Calculated properties

According to PET-OMat-S (machine-learned potential), a neutral Ba vacancy in Ba2PdCu3Sb4 (space group P-4m2) (30-atom cell, from the pure elements) has a defect formation energy of 3.39 eV.

At the hybrid DFT (HSE06) level, a neutral vacant In site (VIn) (12-fold site) in Ag₄CuIn (space group Cm) (pure-element reservoirs, 36-atom supercell) (remark: doubtful: it includes the strain energy of another functional's geometry) shows a defect formation energy of 0.50 eV.

At the DFT (PBEsol) level, a neutral Zr-on-Hf antisite in HfZr2 (space group P6/mmm) (36-atom cell, Zr-rich) shows a defect formation energy of -0.03 eV.

According to hybrid DFT (HSE06), a neutral Ti vacancy (site 1 of 3) in Zr2Ti3NbN6 (space group Pmm2) (48-atom cell, from the pure elements) (remark: doubtful: it includes the strain energy of another functional's geometry) has a defect formation energy of 2.13 eV.

According to hybrid DFT (HSE06), a neutral vacant Te site (VTe) (next to 1 Hg and 3 Zn) in ordered Hg₀.₂₅Zn₀.₇₅Se₀.₂₅Te₀.₇₅ (space group Amm2) (pure-element reservoirs, 32-atom supercell) (remark: doubtful: it includes the strain energy of another functional's geometry) has a defect formation energy of 1.82 eV.

At the MACE-MPA-0+D3(BJ) (machine-learned potential) level, a neutral S vacancy (site 1 of 5) in Mg2Zn4S5Se (space group Cm) (36-atom cell, from the pure elements) shows a defect formation energy of 4.26 eV.

According to r²SCAN+SOC, a neutral Ga-on-Y antisite (GaY) in YPt₆Ga (space group P4/mmm) (pure-element reservoirs, 32-atom supercell) (remark: doubtful: it includes the strain energy of another functional's geometry) has a defect formation energy of 2.68 eV.

At the DFT (r2SCAN) level, a neutral Cu-on-Zr antisite in ZrCuSn (space group P31m) (27-atom cell, from the pure elements) shows a defect formation energy of 1.48 eV.

At the r²SCAN+D4 level, a neutral Al-on-P antisite (AlP) (site 2 of 2) in ordered AlP₀.₆Sb₀.₄ (space group Imm2) (pure-element reservoirs, 50-atom supercell) (remark: doubtful: it includes the strain energy of another functional's geometry) shows a defect formation energy of 4.03 eV.

At the DFT (PBEsol) level, a neutral vacant In site (VIn) in Cu₇In (space group Fm3̄m) (indium-rich, 32 atoms/cell) (remark: doubtful) shows a defect formation energy of 1.11 eV.

At the PET-MAD-S 1.6 (machine-learned potential) level, a neutral Cu-on-Ir antisite (CuIr) in IrCu₇ (space group Fm3̄m) (copper-rich, 32 atoms/cell) shows a defect formation energy of 0.09 eV.

According to hybrid DFT (HSE06), a neutral C interstitial in MgSc2CSb (space group P4/mmm) (30-atom cell, from the pure elements) (remark: doubtful: it includes the strain energy of another functional's geometry) has a defect formation energy of 0.90 eV.